SiH$_{2}$CH$_{3}$ adsorbed on the F-precovered Si-terminated C54-TiSi$_{2}$(111) surface (15.4 F/nm²), surface cell area 1.36 nm²; rev-vdW-DF2 (remark: the surface itself rearranges; the layer rearranges into a lower form than its reference; the layer has a lower arrangement that the search missed; may include a further rebuilding of the surface); net Bader charge of the adsorbate: 0.43 e; top harmonic vibrational frequency of the adsorbed species: 3046 cm-1
the reaction SiH3Cl* → SiH3* + Cl* on Si-terminated tetragonal MoSi2(112) precovered with 3.6 (Cp) per nm², 1.65 nm² cell; optB88-vdW//rev-vdW-DF2 (remark: the same calculation in rev-vdW-DF2 missed its lab check on clean surfaces' barriers; the barrier may be too high, as the path starts above the reactants' lowest state; the layer rearranges into a higher form than its reference, and a lower one may exist; the search may have missed a lower arrangement of the layer); activation barrier relative to the adsorbed reactant: 1.30 eV; apparent activation energy relative to the gas-phase reactant: 0.90 eV